{"formula": "NiAl2", "sg": "Fm-3m", "xc": "LDA", "lowest optical phonon at the zone centre (negative if imaginary) [cm⁻¹]": 283.8}
{"formula": "monoclinic NbWGeSi3", "sg": "Cm", "case": "at p = 4 GPa", "xc": "MACE-MPA-0 (machine-learned potential)", "volume [Å³/atom]": 14.2}
{"formula": "tetragonal LiPbTiH6", "sg": "P4_2/mmc", "xc": "rSCAN", "remark": "doubtful: it includes the strain energy of another functional's geometry", "energy relative to the F-43m order [meV/atom]": 37.61}
{"formula": "monoclinic TiPtSe4", "sg": "P2/m", "xc": "vdW-DF2", "formation energy [eV/atom]": -0.71}
{"formula": "tetragonal ordered Cs0.5K0.5PbI3", "sg": "P4/mmm", "xc": "PBEsol", "formation energy [eV/atom]": -1.10}
{"formula": "cubic Mg4ZrN4", "sg": "P-43m", "xc": "PET-MAD-S 1.6 (machine-learned potential)", "remark": "without LO-TO splitting", "highest zone-center phonon frequency [cm-1]": 669}
{"formula": "WMoSe3Te", "case": "sheet, +1.5% uniaxial strain in its plane, at right angles to a shortest lattice vector", "xc": "PBE", "remark": "doubtful", "ionization energy [eV]": 5.31}
{"formula": "monoclinic ordered Sn0.5Ge0.5S0.25Te0.75", "sg": "Cm", "case": "-1% isotropic strain within the (010) plane", "xc": "PBE", "lattice constant a [Å]": 7.618, "lattice constant b [Å]": 4.297, "lattice constant c [Å]": 14.14, "density [g/cm³]": 5.845, "mean distance to the nearest neighbour [Å]": 2.821, "shortest distance from Sn to its first shell of neighbours [Å]": 2.753}
{"formula": "tetragonal Ni2AuSn", "sg": "P4/mmm", "case": "+3.6% (001) biaxial strain, out-of-plane dimension fixed", "xc": "PBE", "mean distance to the nearest neighbour [Å]": 2.766, "shortest distance from Au to its first shell of neighbours [Å]": 2.766, "longest distance from Au to its first shell of neighbours [Å]": 3.029}
{"formula": "trigonal AgPd2AuGe2", "sg": "P3m1", "xc": "PBEsol", "formation energy [eV/atom]": -0.15}
{"formula": "hexagonal ordered Si0.5Ge0.5", "sg": "P6_3mc", "xc": "MACE-MPA-0 (machine-learned potential)", "volume [Å³/atom]": 21.8}
{"formula": "CdNi2O4", "sg": "Fd-3m", "xc": "LDA", "net magnetic moment [μB/atom]": 0.26}
{"formula": "tetragonal PbAl2ZrO6", "sg": "I-42m", "case": "at p = 20 GPa", "xc": "PBE+rVV10L", "calculated band gap [eV]": 1.54}
{"formula": "monoclinic ordered Sc0.5In0.25Al0.25N", "sg": "Cm", "xc": "PBE", "formation energy [eV/atom]": -1.05}
{"formula": "rhombohedral AgLi5AlSn", "sg": "R3m", "case": "-1.6% [0001] uniaxial strain", "xc": "revPBE+D3(BJ)", "calculated band gap [eV]": 0.00}
{"formula": "orthorhombic WSnO4", "xc": "PBE", "hole mass (harmonic mean over directions) [m_e]": 1.858}